the reaction MoCl5* → MoCl4* + Cl* on Mo(110) precovered with 6.2 O per nm², 1.12 nm² cell by harmonic transition-state theory on optB88-vdW//rev-vdW-DF2 (remark: the same calculation in rev-vdW-DF2 missed its lab check on clean surfaces' barriers; the saddle has no imaginary mode on a rigid slab; the layer rearranges into a higher form than its reference, and a lower one may exist; may be too fast, as any rise to the separated fragments isn't counted) => log10 of the reaction probability per collision from the gas (300 °C, if the layer doesn't block it) 0.0
the reaction MoF6* → MoF5* + F* on Si-terminated tetragonal MoSi2(112) precovered with 9.7 F per nm², 1.24 nm² cell by harmonic transition-state theory on rev-vdW-DF2 (remark: this method missed its lab check on clean surfaces' barriers; the barrier may be too high, as the path starts above the reactants' lowest state; the surface itself rearranges; the layer rearranges into a higher form than its reference, and a lower one may exist; may include a further rebuilding of the surface; any barrier to entering the layer is left out) => log10 of the reaction probability per collision from the gas (300 °C, if the layer doesn't block it) -0.2
reaction Cu(acac)2* → Cu(acac)* + acac* on Al-terminated θ-CuAl2(001) precovered with 15.9 Al per nm², 1.83 nm² cell, acac: acetylacetonate by harmonic transition-state theory on optB88-vdW//rev-vdW-DF2 (remark: the same calculation in rev-vdW-DF2 missed its lab check on clean surfaces' barriers; the saddle is mainly another motion than the bond's breaking; may be too fast, as any rise to the separated fragments isn't counted) => log10 of the reaction probability per collision from the gas (300 °C) 0.0
reaction Ru(C6H6)(chd)* → Ru(chd)* + C6H6* on Ru(0001) precovered with 7.5 O per nm², 1.59 nm² cell, chd: 1,3-cyclohexadiene by harmonic transition-state theory on rev-vdW-DF2 (remark: this method missed its lab check on clean surfaces' barriers; any barrier to entering the layer is left out; DFT didn't follow the whole path; the saddle is mainly another motion than the bond's breaking; may be too fast, as any rise to the separated fragments isn't counted) => log10 of the reaction probability per collision from the gas (300 °C, if the layer doesn't block it) -3.3
reaction Ir(EtCp)(chd)* → Ir(cyclo[CH2CHCHCHCHCH])(EtCp)* + H* on Ir(111) precovered with 7.4 O per nm², 1.61 nm² cell, chd: 1,3-cyclohexadiene by harmonic transition-state theory on RPBE//rev-vdW-DF2 (remark: any barrier to entering the layer is left out; may be too fast, as any rise to the separated fragments isn't counted) => log10 of the reaction probability per collision from the gas (300 °C, if the layer doesn't block it) -12.2
reaction Rh(acac)(cod)* → Rh(cyclo[CH2CH2CHCHCH2CHCHCH])(acac)* + H* on Rh(111) precovered with 3.8 NH per nm², 1.57 nm² cell, acac: acetylacetonate, cod: 1,5-cyclooctadiene by harmonic transition-state theory on rev-vdW-DF2 (remark: this method missed its lab check on clean surfaces' barriers; any barrier to entering the layer is left out; may be too fast, as any rise to the separated fragments isn't counted) => log10 of the reaction probability per collision from the gas (300 °C, if the layer doesn't block it) 0.0
SiH2Cl2(ads) → SiHCl2(ads) + H(ads) on TiSi2(111) (C54 phase, Si termination, Cl precoverage 10.3 nm⁻²), 1.36 nm² cell by harmonic transition-state theory on r2SCAN+rVV10//rev-vdW-DF2 (remark: the same calculation in rev-vdW-DF2 missed its lab check on clean surfaces' barriers; the layer has a lower arrangement that the search missed; the surface itself rearranges; counts from the reactant's rearranged layer; the top may be too high, as its layer is in a higher form than the reactant's; may include a further rebuilding of the surface) => log10 of the reaction probability per collision from the gas (300 °C, if the layer doesn't block it) -15.2
reaction Al(CH3)3* → Al(CH3)2* + CH3* on Al/Ni-terminated NiAl(110) precovered with 8.5 CO per nm², 0.94 nm² cell by harmonic transition-state theory on r2SCAN+rVV10//rev-vdW-DF2 (remark: the same calculation in rev-vdW-DF2 missed its lab check on clean surfaces' barriers; the barrier may be far too high, as the top wasn't joined to the reactant; any barrier to entering the layer is left out; no saddle, as the path falls straight to the products) => log10 of the reaction probability per collision from the gas (300 °C, if the layer doesn't block it) -6.0